Computed values

compound  case  method  remark  NQCC C_Q for Ga-71 [MHz]
InGaZnO4 (amorphous, low density, 5.53 g/cm³)  Ga atom (bonded to 4 O at 1.84 to 1.97 Å), pristine structure from quench run 5  LAK on r2SCAN geometries  such values missed their lab check; a learned potential made the glass  -23.6